Calculations on Na₃Ag₃NiF₈ (R3̄m) with r2SCAN+U yield a magnetisation of 0.11 T. With r2SCAN meta-GGA, we obtain for SrRhSn (C2/m) a states at the Fermi level per eV per atom of its element (Sr 4d) of 0.21, a states at the Fermi level per eV per atom of its element (Rh 4d) of 0.49, a states at the Fermi level per eV per atom of its element (Sn 5s) of 0.021 and a states at the Fermi level per eV per atom of its element (Sn 5p) of 0.42. Calculations on beta-Pd₂As with r2SCAN meta-GGA yield a colour CIELAB (L*) of 80, a colour CIELAB (a*) of 0.00, a colour CIELAB (b*) of 7 and a colour CIELAB (C*) of 7. Calculations on Ca₂Mo₃O₈ (P1̄) with r2SCAN+U shifted to the HSE06 gap yield a refractive index at 589 nm (at 25° from c) of 2.08, a refractive index at 589 nm (at 7° from a) of 2.28 and a refractive index at 589 nm (at 15° from b) of 2.63.